Compound & Symmetry & Case & Functional & Remark & Result \\
\hline
tetragonal TiAu$_{3}$Zn$_{2}$ intermetallic & P4/mmm, tetragonal & (110) surface, 8.6 Å thin film & WC & - & electronic DOS in a window of about ±0.2 eV centered on the Fermi energy 0.540 states/eV per atom; largest local spin magnetic moment μ$_{spin}$ 1.234 μ_B \\
orthorhombic Cu$_{6}$Zn$_{5}$Al intermetallic & Cmmm, orthorhombic & (010) surface, 12.6 Å thin film & r2SCAN+rVV10 & - & electronic DOS in a window of about ±0.2 eV centered on the Fermi energy 0.283 states/eV per atom \\
CsCl-type CaPd & Pm-3m & (110) surface, 7.4 Å film & HSE06 & doubtful & electronic DOS in a window of about ±0.2 eV centered on the Fermi energy 0.342 states/eV per atom \\
VIr2 & I41/amd & (001) surface, 11.5 Å film & r2SCAN & - & electronic DOS in a window of about ±0.2 eV centered on the Fermi energy 0.786 states/eV per atom; spin polarisation near the Fermi level 26.65 %; largest local spin magnetic moment μ$_{spin}$ 1.084 μ_B \\
IrRh4 & - & (110) film, about 8 Å thick ({210} on the underlying cubic axes), with Cu for the outermost Rh & PBEsol & - & electronic DOS in a window of about ±0.2 eV centered on the Fermi energy 1.201 states/eV per atom \\
hexagonal aluminum boride (AlB$_{2}$) & P6/mmm, hexagonal & - & PBEsol & - & electronic DOS in a window of about ±0.2 eV centered on the Fermi energy 0.124 states/eV per atom \\
hexagonal hafnium oxide (Hf$_{3}$O) & P6$_{3}$22, hexagonal & (11-20) surface, 5.5 Å thin film & HSE06 & - & electronic DOS in a window of about ±0.2 eV centered on the Fermi energy 0.601 states/eV per atom \\
rhombohedral chromium carbide (Cr$_{2}$C) & R-3m, rhombohedral & (11-20) surface, 5.5 Å thin film & HSE03 & - & electronic DOS in a window of about ±0.2 eV centered on the Fermi energy 0.676 states/eV per atom \\
orthorhombic tantalum molybdenum boride (TaMoB) & Cmcm, orthorhombic & (001) surface, 6.3 Å thin film & PBEsol & - & electronic DOS in a window of about ±0.2 eV centered on the Fermi energy 0.552 states/eV per atom \\
tetragonal MgZr$_{2}$Mo intermetallic & P4/mmm, tetragonal & (110) surface, 9.6 Å thin film & r2SCAN+SOC & - & electronic DOS in a window of about ±0.2 eV centered on the Fermi energy 1.079 states/eV per atom \\
tetragonal ordered TiIn$_{0.5}$Al$_{0.5}$ & P4/mmm, tetragonal & (110) surface, 8.1 Å thin film & PBEsol & - & electronic DOS in a window of about ±0.2 eV centered on the Fermi energy 1.058 states/eV per atom \\
TiTa$_{2}$W$_{8}$ intermetallic & - & slab model of the (001) surface, thickness ≈ 14 Å, indices referred to the ordered cell & WC & - & electronic DOS in a window of about ±0.2 eV centered on the Fermi energy 0.768 states/eV per atom \\